* gas-phase dissociation NHtBu → NtBu + H, parent molecule: tert-butylaminyl radical: ωB97M-V//ωB97X-D3(BJ) (remark: not checked against measurements) dissociation energy at 0 K 3.64 eV
* low-density a-InGaZnO4 (ρ = 5.24 g/cm³), O atom (bonded to 1 In and 3 Zn; 3.66 Å from the defect) at an O vacancy holding one H (charge -1; as H on metal; the missing O was bonded to 1 In, 1 Ga and 1 Zn; nearest metals Zn at 1.5 Å, Ga at 1.9 Å, In at 2.2 Å, Zn at 2.7 Å and In at 3.1 Å): r²SCAN (remark: such values missed their lab check; a learned potential made the glass; metals trap two of the electrons, and in HSE06 such forms are almost never as stable as charge +1) NQCC C_Q for ¹⁷O 2.55 MHz, η (EFG) 0.39
* the C54 TiSi2(001) / 6.8 C atoms per nm² / C54 TiSi2(001) junction, listed from the bottom up, close-packed rows parallel, with a the shortest axis and c the longest: r²SCAN (remark: this method missed its lab check; an idealized interface; a lower structure may exist) W_sep,min 2.08 J m-2
* PdSi (Pnma), interstitial N: r2SCAN + defect scattering theory (remark: not checked against measurements) isotropic average of the dilute-limit defect resistivity per at.% 28.1 μΩ cm per at.%, specific residual resistivity along the a axis (dilute limit) 21.2 μΩ cm per at.%, Δρ_0,b/c in the dilute limit 29.0 μΩ cm per at.%, dilute-limit defect resistivity per at.% for current along c 34.1 μΩ cm per at.%
* (2×1)-reconstructed Si0.5Ge0.5(100) surface with every dimer atom capped by a single Cl, after adsorbing 6.5 × 10¹⁴ O atoms/cm², removal of one surface atom as SiO(g), A = 1.23 nm² per surface cell: HSE06//r2SCAN+rVV10 (remark: not checked against measurements; a rebuilt layer, which a real surface needn't reach; an upper bound; one random arrangement of the alloy) ΔE_rem (minimum over sites found, any ligands supplied by the surface) 3.70 eV
* 5-layer stack of WSe2 in AbA BcB CbC BaB AbA stacking, anion positions in capital letters, lowest atomic plane first: LDA (remark: not checked against measurements) in-plane lattice parameter a constrained to the monolayer value 3.252 Å, out-of-plane potential difference (top minus bottom, in vacuum) -131.6 mV, 2D sheet polarization normal to the plane (positive toward the top) -1.165 pC/m
* LaLuO3 in its perovskite form, (001)-oriented film under +2% biaxial strain, space group P21/m: PBEsol (remark: not checked against measurements) lowest non-acoustic phonon frequency at the gamma point (20-atom cell, LO-TO splitting omitted) 72 cm-1, highest optical phonon frequency at q = 0 (20-atom cell, no non-analytical correction) 629 cm-1
* Be-doped GaN (P63mc, 1.39% of Ga sites substituted, 6.1×10²⁰ cm⁻³), periodically repeated neutral dopants, lattice constants fixed at the undoped r2SCAN values, no SOC: TASK on r2SCAN geometries (remark: the same calculation in HSE06 missed its lab check) increase in the optical gap ΔE_g,opt 0.153 eV, m*_opt (holes) 1.46 m_e, unscreened plasma frequency 0.758 eV
* Hf0.5Zr0.5O2:V,N (antipolar Pbca, V = 12.5% of cations, N = 6.25% of anions), stress-free, Hf14Zr14V4O60N4 SQS supercell, one configuration: r²SCAN (remark: not checked against measurements) energy difference from the polar Pca2_1 phase, E − E(Pca2_1) 32.3 meV per formula unit
* h-BN (P6_3/mmc, #194), Va_N–Va_B center, at the measured lattice, charge -1, spin 1/2, about C2v symmetry, nucleus: B with 3 N at 1.43 to 1.45 Å, 3.78 Å from the atom with the most spin, mean of 2 alike: r2SCAN on HSE06 geometries boron-11 quadrupole coupling constant (QCC) 3.72 MHz, ∫(ρ↑ − ρ↓) dV over the atom's Voronoi cell 0.002 electrons
* AlMe2(OiPr) adsorbed on TiN(111), with a full layer of O in the places of the next N, and H on one O in three, associative (non-dissociative) adsorption at 1.08 nm⁻²: r2SCAN+rVV10 (remark: an idealized termination; at best metastable, as a reacted form is lower in r2SCAN+rVV10) E_def,surf 0.01 eV, adsorbate strain energy (distortion/interaction analysis) 0.01 eV, adsorbate-surface interaction energy E_int at the adsorbed geometry -0.72 eV, change in nonlocal dispersion energy on adsorption -0.41 eV
* cubic Al (Fm-3m, #225), Ni replacing Al at the coherent twin interface with (111) twin plane: RPBE on rescaled r2SCAN geometries (VASP) (remark: not checked against measurements) segregation energy at the site closest to the fault plane (negative = bound) 0.033 eV, minimum segregation energy among sites near the fault, negative if attractive -0.020 eV
* polar orthorhombic (Pca21) HfO2 with Y on 12.5% of the cation sites and compensating vacancies on 3.12% of the O sites, with the dopants filling adjacent cation planes in turn, normal to the polar phase's c axis, stress-free, Hf28Y4O62 cell: r²SCAN (remark: not checked against measurements; a more distorted form of the stress-free polar phase is lower) calculated energy band gap (counting any defect levels) 4.0 eV
* hydroxylated monoclinic ZrO2 (-111) facet with 4.5 μ-OH groups per nm², intact adsorbed hexafluoroacetylacetone (enol), at a coverage of 0.75/nm²: r2SCAN on r2SCAN+rVV10 geometries (remark: at best metastable, as a reacted form is lower; a bond of the surface opens) adsorbate-induced VL shift vs. the surface before adsorption 0.49 eV
* amorphous multicomponent oxide with In, Ga and Zn cations in a mole ratio of 2:3:1, O atom (bonded to 1 In and 2 Ga at 1.88 to 2.17 Å), defect-free, melt-quenched sample 2: r²SCAN (remark: such values missed their lab check; a learned potential made the glass) NQCC C_Q for ¹⁷O 4.84 MHz, η (EFG) 0.39
* rhombohedral Ni3C: rev-vdW-DF2 mean atomic volume 10 A^3/atom
* D022 VNi3, (101)-oriented single crystal, current in the (101) plane at 90° to [010], completely diffuse boundary scattering at the surfaces: r2SCAN + a Boltzmann size-effect model (remark: not checked against measurements; its bulk resistivity comes from a calculation that missed its lab check) 295 K resistivity of a 5 nm-thick film 23.3 μΩ-cm, 295 K resistivity of a 10 nm-thick film 18.2 μΩ-cm, 295 K resistivity of a 20 nm-thick film 15.4 μΩ-cm
* perovskite cell of 8 CaTiO3 units with 4 of its titanium atoms replaced by hafnium, single quasirandom supercell, lattice fixed at its zero-stress parameters, P1 symmetry, a ≤ b ≤ c in pseudocubic notation, single-domain state at 0 K: PBEsol (remark: the same calculation in r2SCAN+rVV10 missed its lab check; the cell is polar, so this may be a frozen ferroelectric's response; r2SCAN+rVV10 overestimates undoped CaTiO3's permittivity) average static permittivity ⟨ε_s⟩ 46.9, total (electronic + ionic) dielectric constant along a 57.5, static κ along the b axis 43.7, static permittivity parallel to the c axis 39.7
* HfCl4 adsorbed on HfN(100) exposing both Hf and N atoms: detailed balance with unit sticking on RPBE//rev-vdW-DF2 (remark: the same calculation in rev-vdW-DF2 missed its lab check on binding energies; the program warned about an electronic state) log10 k_des (s⁻¹) at 200 °C -8.4, log10 k_des (s⁻¹) at 300 °C -3.9, log10 k_des (s⁻¹) at 400 °C -0.7
* gas-phase dissociation 1-C4H8 → CH3CHCHCH2 + H, parent molecule: 1-butene: ωB97M-V//ωB97X-D3(BJ) (remark: not checked against measurements) dissociation energy at 0 K 3.54 eV
* SiH2Cl2(ads) on clean Rh(111), coverage 1.01 per nm², reacted: split into SiCl2 (on Rh) and 2 × H (on Rh), 2 Si-H bonds opened: r2SCAN+rVV10 d_min(Si_ads-Rh_surf) 2.26 Å, d_min(Cl_ads-Rh_surf) 2.52 Å, d_min(H_ads-Rh_surf) 1.78 Å
* iodine transfer from adsorbed SiHI2 to the Si-terminated TiSi(210) surface (b < c < a setting) to form adsorbed SiHI: harmonic transition-state theory on r2SCAN+rVV10//rev-vdW-DF2 (remark: the same calculation in rev-vdW-DF2 missed its lab check on barriers; the path may not begin at the reactant's pose) 300 °C reverse rate constant per site at unit coverages, log10(k/s⁻¹) 11.2
* amorphous multicomponent oxide with In, Ga and Zn cations in a mole ratio of 10:1:1, In atom (neighbours O at 2.08, 2.11, 2.11, 2.24, 2.29 and 2.52 Å; nearest metal Ga at 3.18 Å; 2.52 Å from the defect) at interstitial H (charge +1; as a hydroxyl; nearest metals In at 2.5 Å, In at 2.6 Å, In at 2.7 Å, In at 2.9 Å and In at 3.1 Å): LAK ΔSCF on r2SCAN geometries (remark: not checked against measurements; a learned potential made the glass; includes a lasting rearrangement of the glass; without the cell's charged background, about 0.2 eV higher per unit of positive charge) In 3d core-level shift (CLS) from the mean In binding energy in the pristine film 0.30 eV
* amorphous In-Ga oxide (In:Ga = 1:1), O atom (bonded to 4 In; 2.25 Å from the defect) at an O vacancy (charge +2; the missing O was bonded to 2 In and 1 Ga; nearest metals In at 2.1 Å, In at 2.4 Å, Ga at 2.6 Å, Ga at 3.6 Å and In at 3.7 Å): r²SCAN (remark: not checked against measurements; a learned potential made the glass; includes a lasting rearrangement of the glass; without the cell's charged background, about 0.2 eV higher per unit of positive charge; with the core hole its sign may differ) initial-state oxygen 1s core-electron binding energy minus its mean value in the film without defects 0.55 eV, initial-state O 1s core-level binding energy shift relative to the same atom in the defect-free structure 0.41 eV